{"formula": "hexagonal PdBi", "sg": "P63/mmc, No. 194", "xc": "CHGNet 0.3.0 (machine-learned potential)", "lowest optical phonon frequency at Γ (imaginary shown as negative) [cm^-1]": 26.18}
{"formula": "NbRu2Ti", "sg": "Fm-3m", "xc": "DFT (LDA)", "lowest optical phonon frequency at Γ (imaginary shown as negative) [cm^-1]": 181.6}
{"formula": "Bi2O2Se", "sg": "I4/mmm", "xc": "PBE+D3(BJ)", "lowest optical phonon frequency at Γ (imaginary shown as negative) [cm^-1]": 42.93}
{"formula": "Zn4HfSiO8", "sg": "I-4", "xc": "SevenNet-l3i5+D3(BJ) (machine-learned potential)", "lowest optical phonon frequency at Γ (imaginary shown as negative) [cm^-1]": 76.04}
{"formula": "rhombohedral Sc4InN5", "sg": "R-3m, No. 166", "xc": "DFT (LDA)", "lowest optical phonon frequency at Γ (imaginary shown as negative) [cm^-1]": 104.2}
{"formula": "SnSb", "sg": "P6/mmm", "case": "at 1.5 GPa", "xc": "DFT-PBEsol", "lowest optical phonon frequency at Γ (imaginary shown as negative) [cm^-1]": 18.26}
{"formula": "Cu2AuAl", "sg": "Fm-3m", "case": "at 7.5 GPa", "xc": "DFT-r2SCAN", "lowest optical phonon frequency at Γ (imaginary shown as negative) [cm^-1]": 171.7}
{"formula": "tetragonal AlAgTe2", "sg": "P-421m, No. 113", "xc": "DFT (LDA)", "lowest optical phonon frequency at Γ (imaginary shown as negative) [cm^-1]": -97.85}
{"formula": "trigonal CdZn5S3Se3", "sg": "P3m1, No. 156", "xc": "Stillinger-Weber (force field)", "lowest optical phonon frequency at Γ (imaginary shown as negative) [cm^-1]": 42.76}
{"formula": "Ti4NbN5", "sg": "C2/m", "xc": "SevenNet-l3i5 (machine-learned potential)", "lowest optical phonon frequency at Γ (imaginary shown as negative) [cm^-1]": 131.2}
{"formula": "trigonal KEuAu2As2", "sg": "P-3m1, No. 164", "xc": "PET-OMat-S (machine-learned potential)", "lowest optical phonon frequency at Γ (imaginary shown as negative) [cm^-1]": 45.11}
{"formula": "NaSrIn3P4", "sg": "P-43m", "xc": "DFT-PBEsol", "lowest optical phonon frequency at Γ (imaginary shown as negative) [cm^-1]": 63.05}